DFT results

P on Si's site next to interstitial H in α-quartz SiO2 (space group P3221) (in its lowest form at each charge) was studied in DD-r²SCAN (remark: not checked against measurements), where its relaxation volume ΔV$_{rel}$ of the 0 charge state equals 3.9 Å^3, its dE_f/dε for biaxial strain in the (001) plane, tension positive, q = 0 equals -8 meV/%, its strain sensitivity of the defect formation energy under [100] uniaxial tensile stress, signed minimum over orientations (q = 0) equals -31 meV/% and its dE_f/dε for uniaxial stress ∥ [100] (ε > 0 in tension, q = 0, max. over orientations) equals 27 meV/%.